{"formula": "InSbSSe2", "sg": "P3m1", "case": "+0.5% uniaxial strain along [11-20]", "xc": "HSE06+D3(BJ)", "calculated smallest direct gap [eV]": 0.892, "harmonic mean of the directional hole effective masses [mₑ]": 0.514, "median energy of optical transitions [eV]": 3.691}
{"formula": "AlAg3F8", "sg": "C222", "xc": "PBEsol", "average volume per atom [Å3/atom]": 15}
{"formula": "TaRh2Al", "sg": "P4/mmm", "case": "-1% uniaxial strain along [110]", "xc": "HSE06", "calculated E_gap [eV]": 0.0}
{"formula": "Al2NiIr2CoHf2", "sg": "P-4m2", "xc": "PBEsol", "minimum optical phonon frequency ω_min at the Γ point (imaginary modes negative) [1/cm]": 88.22}